Simulation summary

Hf-Ni-Ir compound Hf2Ni2Ir (space group #127) / DFT (r2SCAN) / volume: 15.1 Å³ per atom
CaEuBr4 (calcium europium bromide) (space group #10) / r²SCAN+rVV10 / nearest neighbours (Ca–Br): 2.89 Å / nearest neighbours (Eu–Br): 3.00 Å
TbRh3B2 (terbium rhodium boride) (space group #191) / DFT (r2SCAN) / plasma frequency: 4.96 eV / rms Fermi velocity: 5.88 ×10⁵ m/s / resistivity times mean free path: 12.4 ×10⁻¹⁶ Ω m² / lowest plasma frequency: 3.02 eV / highest plasma frequency: 7.47 eV / resistivity times mean free path along best axis: 5.83 ×10⁻¹⁶ Ω m²
FrInO8Se2 (space group #147) / DFT (r2SCAN) / field gradient Vzz (Fr): 14.1 ×10²¹ V/m² / field gradient's asymmetry (Fr): 0.00 / field gradient Vzz (In): -1.67 ×10²¹ V/m² / field gradient's asymmetry (In): 0.00 / quadrupole coupling size (In): 31.1 MHz / highest NQR line (In): 5.18 MHz
ZrMn2Ni9 (space group P4/mmm) / DFT (r2SCAN) / field gradient Vzz (Zr): -0.21 ×10²¹ V/m² / field gradient's asymmetry (Zr): 0.00 / quadrupole coupling size (Zr): 0.893 MHz / highest NQR line (Zr): 0.268 MHz / field gradient Vzz (Mn): -0.27 ×10²¹ V/m² / field gradient's asymmetry (Mn): 0.00
In2AlSb3 (space group I-4m2) / r²SCAN+rVV10 shifted to the HSE06 gap / refractive index at long wavelengths: 3.48 / electronic permittivity: 12.1 / refractive index at 589 nm: 4.72 / birefringence at long wavelengths: 0.005 / birefringence at 589 nm: 0.034 / onset of direct absorption at 1 per μm: 1.07 eV
Ca-Mg compound CaMg5 (space group #191) / DFT (r2SCAN) / mean Bader basin volume (Ca): 18.6 Å³ / mean Bader basin volume (Mg): 18.9 Å³
germanium monosulfide (space group #83) / r²SCAN+rVV10 / elastic constant (C11): 24.4 GPa / elastic constant (C12): 2.8 GPa / elastic constant (C13): 11.1 GPa / elastic constant (C33): 91.8 GPa / elastic constant (C44): 5.3 GPa / elastic constant (C66): 5.0 GPa